Computed values

Q: What does r2SCAN+rVV10 give for Ba$_4$Bi$_2$O [P2$_1$/m, #11]?
A: The closest Ba–O contact distance is 2.42 Å and the closest Ba–Bi contact distance is 3.45 Å.

Task: estimate the r²SCAN result for Au$_{11}$Mg [Cmmm, #65].
Answer: ρ × λ (worst axis) 11.5 ×10⁻¹⁶ Ω m²

Task: estimate the r²SCAN result for Ca$_3$Ga$_7$Pd$_4$ [C2/m, #12].
Answer: bulk modulus B 85 GPa

Q: What does r²SCAN give for InNb3O9 [P21]?
A: The 2p-projected electron count per O site in the occupied bands is 4.8 and the oxygen 2p band centre (filled states only, valence band top at zero) is -2.00 eV.

Task: estimate the r2SCAN+rVV10 result for C15H20Cl2N2Ru [P-1].
Answer: ΔE(VB1–VB2) 0.00 eV

Task: estimate the r²SCAN result for AlGaPdRu [Pmmm, #47].
Answer: Im ε$_{inter}$ at ħω = 0.5 eV 9.0, Im ε$_{inter}$ at ħω = 0.75 eV 15, Im ε$_{inter}$ at ħω = 1 eV 17, Im ε$_{inter}$ at ħω = 1.25 eV 16, Im ε$_{inter}$ at ħω = 1.5 eV 20 and Im ε$_{inter}$ at ħω = 2 eV 16

Task: estimate the r²SCAN result for LaLi$_3$Se$_3$ [R$\bar{3}$, #148].
Answer: avg. Bader vol. (Li) 3.9 Å³, avg. Bader vol. (La) 22.0 Å³ and avg. Bader vol. (Se) 44.5 Å³

Task: estimate the r²SCAN result for Na2LiUS4 [P2/m].
Answer: closest U–S contact distance 2.52 Å, closest Li–S contact distance 2.61 Å and closest Na–S contact distance 2.82 Å

Task: estimate the r²SCAN result for LaIrSiN [P4/nmm].
Answer: electric field gradient (EFG) V$_{zz}$ at nitrogen nuclei -1.38 ×10²¹ V/m², η$_Q$(N) 0.00, N NQCC (absolute value) 0.681 MHz and frequency of the uppermost N NQR line 0.511 MHz

Task: estimate the r²SCAN result for Hf$_3$TaZn$_2$ [P4/mmm, #123].
Answer: 5d-projected electron count per Hf site in the occupied bands 3.3, occupied Hf 5d band centre relative to E$_F$ -1.88 eV, 5d-projected electron count per Ta site in the occupied bands 4.0, occupied Ta 5d band centre relative to E$_F$ -1.70 eV, 3d-projected electron count per Zn site in the occupied bands 9.9 and occupied Zn 3d band centre relative to E$_F$ -7.33 eV

Q: What does r2SCAN+U+rVV10 give for AgBr$_6$Cl$_2$Fe$_2$ [P$\bar{1}$, #2]?
A: The avg. Bader vol. (Ag) is 17.9 Å³, the avg. Bader vol. (Fe) is 12.3 Å³, the avg. Bader vol. (Br) is 35.2 Å³ and the avg. Bader vol. (Cl) is 34.3 Å³.

Task: estimate the r2SCAN+U+rVV10 shifted to the HSE06 gap result for Cu2MnBr8 [P-1].
Answer: real part of the refractive index at 589 nm with the electric field 56° off the a axis 1.91, index of refraction at 39° to the b-axis for a wavelength of 589 nm 1.92 and real part of the refractive index at 589 nm with the electric field 41° off the a axis 2.70

Task: estimate the r2SCAN+rVV10 result for O$_2$PbRb$_2$ [P$\bar{1}$, #2].
Answer: volume per atom 24 Å3/atom

Task: estimate the HSE06 result for Cl$_3$KNi [P6$_3$/mmc, #194].
Answer: largest absolute integrated magnetization in any Ni atomic sphere 1.68 Bohr magnetons

Q: What does r²SCAN give for Li$_3$CmSe$_3$ [R$\bar{3}$, #148]?
A: The average electron effective mass is 21.00 m_e.

Task: estimate the r²SCAN result for Pd$_3$Ti$_2$ [C2/m, #12] (remark: metallic, and in good metals electrons carry most of the heat).
Answer: electronic heat conductivity λ$_e$ at 300 K by the Wiedemann–Franz–Lorenz law 10 W m⁻¹ K⁻¹, Pugh's ratio B/G 3.39, speed of longitudinal sound waves 5.10 km/s, transverse speed of sound 2.34 km/s, Debye velocity 2.64 km/s, characteristic Debye temperature Θ 317 K and minimum lattice thermal conductivity κ$_{min}$ 0.88 W m⁻¹ K⁻¹